DFT results

| Formula | Case | Theory | Remark | ²⁹Si isotropic hyperfine coupling constant [MHz] | A_dip(²⁹Si) (A∥ = A_iso + 2A_dip) [MHz] |
|---|---|---|---|---|---|
| 4H-SiC | complex of vanadium incorporated on the Si sublattice and a Si vacancy, 4H polytype, charge -1, spin 1, on the hexagonal site of Si and the quasi-cubic site of Si, about Cs symmetry, nucleus: Si with 4 C at 1.84 to 1.90 Å, 1.84 Å from the atom with the most spin | r²SCAN on HSE06 geometries | the isotropic part lacks core polarization | 13.3 | 0.14 |
| beta-Si3N4 | complex of P incorporated on the Si sublattice and Ti incorporated on the Si sublattice, charge -2, spin 1/2, about C1 symmetry, nucleus: Si with 4 N at 1.67 to 1.75 Å, 3.1 Å from the atom with the most spin | DD-PBE0 on HSE06 geometries | the isotropic part lacks core polarization | -17.7 | -1.17 |
| c-Si | complex of an Au substitutional and a Sn substitutional, charge 0, spin 1/2, about Cs symmetry, nucleus: Si with 3 Si at 2.32 to 2.37 Å and 1 Au at 2.40 Å, with the most spin, mean of 2 alike | DD-PBE0 on HSE06 geometries | the isotropic part lacks core polarization | -75.4 | -21.4 |